According to r²SCAN on HSE06 geometries, Ge on N's site in wurtzite GaN (P63mc) (charge +2, spin 3/2, about C3v symmetry, nucleus: Ga with 4 N at 1.92 to 1.96 Å, 5.0 Å from the atom with the most spin, mean of 6 alike) (remark: the sign means little, as η is near 1) has a ⁶⁹Ga nuclear quadrupole coupling eQV_zz/h of -11.0 MHz.
According to PBEsol on HSE06 geometries, N on O's site next to a vacancy of Ga in β-Ga2O3 (C2/m) (charge +3, spin 1/2, on the Ga site with 4 O at a mean 1.84 Å and the O site with 3 Ga at a mean 1.91 Å, about Cs symmetry, nucleus: Ga with 5 O at 1.89 to 2.04 Å, 3.22 Å from the atom with the most spin) has a ⁶⁹Ga nuclear quadrupole coupling eQV_zz/h of 16.1 MHz and a ∫(ρ↑ − ρ↓) dV over the atom's Voronoi cell of 0.003 electrons.